Calculated properties

[r2SCAN+rVV10] Zn2Sn2SbP3 (C2): rigidity modulus = 38.3 GPa, modulus of elasticity = 96.7 GPa, transverse contraction ratio = 0.26, ρ = 4.98 g/cm3, bulk modulus B = 67.8 GPa, elastic anisotropy index Aᵁ = 0.56
[r2SCAN+rVV10] PaO2I (Cmcm): rigidity modulus = 29.9 GPa, modulus of elasticity = 74.8 GPa, transverse contraction ratio = 0.25, ρ = 6.87 g/cm3, bulk modulus B = 32.0 GPa, elastic anisotropy index Aᵁ = 7.7
[r2SCAN+rVV10] Ge5Te6 (C2/m, No. 12): rigidity modulus = 18.3 GPa, modulus of elasticity = 48.1 GPa, transverse contraction ratio = 0.32, ρ = 6.34 g/cm3, bulk modulus B = 43.1 GPa, elastic anisotropy index Aᵁ = 0.41
[r2SCAN] BeSrPF (P4/nmm, No. 129): rigidity modulus = 46.5 GPa, modulus of elasticity = 115 GPa, transverse contraction ratio = 0.24, ρ = 3.73 g/cm3, bulk modulus B = 73.4 GPa, elastic anisotropy index Aᵁ = 0.14
[r2SCAN] Al5Ag5Ba2 (Amm2, No. 38): rigidity modulus = 34.5 GPa, modulus of elasticity = 87.2 GPa, transverse contraction ratio = 0.27, ρ = 5.94 g/cm3, bulk modulus B = 61.9 GPa, elastic anisotropy index Aᵁ = 0.24
[r2SCAN] Ag3HfSc4 (P4/mmm, No. 123): rigidity modulus = 34.9 GPa, modulus of elasticity = 92.0 GPa, transverse contraction ratio = 0.32, ρ = 6.82 g/cm3, bulk modulus B = 84.6 GPa, elastic anisotropy index Aᵁ = 0.77
[r2SCAN+U] WScCa2O6 (C2/m, No. 12): rigidity modulus = 79.9 GPa, modulus of elasticity = 207 GPa, transverse contraction ratio = 0.29, ρ = 5.50 g/cm3, bulk modulus B = 167 GPa, elastic anisotropy index Aᵁ = 0.33
[r2SCAN] CaZn2(PO4)2 (P-1): rigidity modulus = 31.9 GPa, modulus of elasticity = 82.7 GPa, transverse contraction ratio = 0.30, ρ = 3.64 g/cm3, bulk modulus B = 65.9 GPa, elastic anisotropy index Aᵁ = 0.63
[r2SCAN] dysprosium aluminate perovskite: rigidity modulus = 127 GPa, modulus of elasticity = 317 GPa, transverse contraction ratio = 0.25, ρ = 7.78 g/cm3, bulk modulus B = 212 GPa, elastic anisotropy index Aᵁ = 0.23; vs observed: density = 7.702 g/cm³ (perovskite, from unit-cell volume)
[r2SCAN] cubic Laves phase Rh2Ho: rigidity modulus = 67.6 GPa, modulus of elasticity = 179 GPa, transverse contraction ratio = 0.33, ρ = 11.9 g/cm3, bulk modulus B = 172 GPa, elastic anisotropy index Aᵁ = 0.38
[r2SCAN] Ru3Sc5 (P4/mmm, No. 123): rigidity modulus = 47.7 GPa, modulus of elasticity = 123 GPa, transverse contraction ratio = 0.29, ρ = 5.80 g/cm3, bulk modulus B = 90.0 GPa, elastic anisotropy index Aᵁ = 0.71
[r2SCAN+U+rVV10] Ti3SeCl7 (P3, No. 143): rigidity modulus = 11.9 GPa, modulus of elasticity = 29.7 GPa, transverse contraction ratio = 0.25, ρ = 3.00 g/cm3, bulk modulus B = 17.7 GPa, elastic anisotropy index Aᵁ = 3.2
[r2SCAN] RhPO4 (Imma): rigidity modulus = 73.0 GPa, modulus of elasticity = 183 GPa, transverse contraction ratio = 0.26, ρ = 4.48 g/cm3, bulk modulus B = 124 GPa, elastic anisotropy index Aᵁ = 0.85
[r2SCAN] TbOF (R-3m): rigidity modulus = 71.5 GPa, modulus of elasticity = 185 GPa, transverse contraction ratio = 0.30, ρ = 8.08 g/cm3, bulk modulus B = 151 GPa, elastic anisotropy index Aᵁ = 0.43; vs observed: TbOF (phase not stated): density = 7.89 g/cm³
[r2SCAN] Ag4TeS4 (I4/m, No. 87): rigidity modulus = 5.5 GPa, modulus of elasticity = 16.0 GPa, transverse contraction ratio = 0.45, ρ = 5.34 g/cm3, bulk modulus B = 52.6 GPa, elastic anisotropy index Aᵁ = 9.8
[r2SCAN+rVV10] AuBi (P63/mmc): rigidity modulus = 18.4 GPa, modulus of elasticity = 51.7 GPa, transverse contraction ratio = 0.41, ρ = 13.4 g/cm3, bulk modulus B = 90.7 GPa, elastic anisotropy index Aᵁ = 2.0
[r2SCAN] ZrFe2Si (Fm-3m, No. 225): rigidity modulus = 126 GPa, modulus of elasticity = 318 GPa, transverse contraction ratio = 0.26, ρ = 7.51 g/cm3, bulk modulus B = 219 GPa, elastic anisotropy index Aᵁ = 0.08
[r2SCAN+rVV10] C8H16CuN8Ni (P-1, No. 2): rigidity modulus = 7.2 GPa, modulus of elasticity = 18.5 GPa, transverse contraction ratio = 0.29, ρ = 1.83 g/cm3, bulk modulus B = 13.9 GPa, elastic anisotropy index Aᵁ = 2.3
[r2SCAN+rVV10] V3NbSe2S6 (Pmm2, No. 25): rigidity modulus = 26.5 GPa, modulus of elasticity = 66.7 GPa, transverse contraction ratio = 0.26, ρ = 4.33 g/cm3, bulk modulus B = 34.6 GPa, elastic anisotropy index Aᵁ = 6.1
[r2SCAN] GaZr10Sb6 (P-31m, No. 162): rigidity modulus = 61.7 GPa, modulus of elasticity = 158 GPa, transverse contraction ratio = 0.28, ρ = 7.67 g/cm3, bulk modulus B = 119 GPa, elastic anisotropy index Aᵁ = 0.60
[r2SCAN] MnZr3 (Cmcm, No. 63): rigidity modulus = 32.2 GPa, modulus of elasticity = 86.1 GPa, transverse contraction ratio = 0.34, ρ = 6.40 g/cm3, bulk modulus B = 88.0 GPa, elastic anisotropy index Aᵁ = 0.29
[r2SCAN] Sc3AsSe (P21/m): rigidity modulus = 44.1 GPa, modulus of elasticity = 111 GPa, transverse contraction ratio = 0.26, ρ = 4.40 g/cm3, bulk modulus B = 76.7 GPa, elastic anisotropy index Aᵁ = 1.2
[r2SCAN] AgB3O5 (Pna21): rigidity modulus = 58.7 GPa, modulus of elasticity = 153 GPa, transverse contraction ratio = 0.30, ρ = 4.39 g/cm3, bulk modulus B = 127 GPa, elastic anisotropy index Aᵁ = 0.60
[r2SCAN+rVV10] C10H13NO6 (P1): rigidity modulus = 7.4 GPa, modulus of elasticity = 19.3 GPa, transverse contraction ratio = 0.31, ρ = 1.56 g/cm3, bulk modulus B = 14.3 GPa, elastic anisotropy index Aᵁ = 3.7
[r2SCAN+rVV10] Y2GeSb (Cmcm): rigidity modulus = 40.5 GPa, modulus of elasticity = 102 GPa, transverse contraction ratio = 0.26, ρ = 5.91 g/cm3, bulk modulus B = 70.1 GPa, elastic anisotropy index Aᵁ = 2.0
[r2SCAN] AuPd4La (Cmmm, No. 65): rigidity modulus = 47.1 GPa, modulus of elasticity = 127 GPa, transverse contraction ratio = 0.35, ρ = 11.1 g/cm3, bulk modulus B = 137 GPa, elastic anisotropy index Aᵁ = 0.22
[r2SCAN] FeAsP (Pmn21, No. 31): rigidity modulus = 145 GPa, modulus of elasticity = 338 GPa, transverse contraction ratio = 0.16, ρ = 6.50 g/cm3, bulk modulus B = 165 GPa, elastic anisotropy index Aᵁ = 0.42
[r2SCAN+U] RhFeSrO6 (P312, No. 149): rigidity modulus = 43.7 GPa, modulus of elasticity = 115 GPa, transverse contraction ratio = 0.31, ρ = 4.83 g/cm3, bulk modulus B = 94.9 GPa, elastic anisotropy index Aᵁ = 1.1
[r2SCAN+rVV10] La3AsS6 (Cmc21, No. 36): rigidity modulus = 18.9 GPa, modulus of elasticity = 50.1 GPa, transverse contraction ratio = 0.32, ρ = 4.20 g/cm3, bulk modulus B = 46.1 GPa, elastic anisotropy index Aᵁ = 0.63
[r2SCAN] RhV5Si2 (P-4m2, No. 115): rigidity modulus = 130 GPa, modulus of elasticity = 326 GPa, transverse contraction ratio = 0.26, ρ = 6.74 g/cm3, bulk modulus B = 222 GPa, elastic anisotropy index Aᵁ = 0.08
[r2SCAN] ZnAg2Mg3 (P4/mmm, No. 123): rigidity modulus = 29.6 GPa, modulus of elasticity = 77.2 GPa, transverse contraction ratio = 0.31, ρ = 5.51 g/cm3, bulk modulus B = 66.3 GPa, elastic anisotropy index Aᵁ = 4.0
[r2SCAN] K3TcO2C4N4 (P-1, No. 2): rigidity modulus = 8.1 GPa, modulus of elasticity = 21.4 GPa, transverse contraction ratio = 0.33, ρ = 2.18 g/cm3, bulk modulus B = 19.3 GPa, elastic anisotropy index Aᵁ = 0.81